DFT-PBEsol gives ordered Ba₃In₀.₅Ga₀.₅O₅ [I-42m, tetragonal] (remark: doubtful: the cell and its end members may not have kept one structure) an energy of mixing from Ba3GaO5 and Ba3InO5 in the I4/mcm structure of 7.598 meV/atom.